{"compound": "bimolecular gas-phase abstraction step OH + Al(CH3)2Cl → H2O + Al(CH2)(CH3)Cl", "method": "transition-state theory with Eckart tunneling on PBE0-D3(BJ)//ωB97X-D3(BJ)", "remark": "in ωB97M-V at 300 °C it's limited by collisions, so only an upper bound; overstated, as the saddle lies below the reactants; the pair may be trapped as a complex", "log10 of the rate constant in cm³ molecule⁻¹ s⁻¹ (100 °C, high-pressure limit)": -9.2, "log10 of the rate constant in cm³ molecule⁻¹ s⁻¹ (200 °C, high-pressure limit)": -9.2, "log10 of the rate constant in cm³ molecule⁻¹ s⁻¹ (300 °C, high-pressure limit)": -9.1, "log10 of the rate constant in cm³ molecule⁻¹ s⁻¹ (400 °C, high-pressure limit)": -9.1}